Simulation summary

- LiBeP (P63mc): DFT-r2SCAN net magnetic moment μ 0.00 μB per atom
- ZnHf2Zr3Ta2O16 (P-1): DFT-r2SCAN net magnetic moment μ 0.00 μB per atom
- Zn2SiSe4 (P-42m): r2SCAN+rVV10 net magnetic moment μ 0.00 μB per atom
- Li2Sc2MgTi2B12 (R3m): DFT-r2SCAN net magnetic moment μ 0.00 μB per atom
- potassium aluminum oxide K6AlO3 (P-1): DFT-r2SCAN net magnetic moment μ 0.00 μB per atom
- BeIn4Se7 (C2): DFT-r2SCAN net magnetic moment μ 0.00 μB per atom
- Mo3Si4As4Se2S6 (Cm): DFT-r2SCAN net magnetic moment μ 0.00 μB per atom
- MgTi5B4N4 (R-3m): DFT-r2SCAN net magnetic moment μ 0.00 μB per atom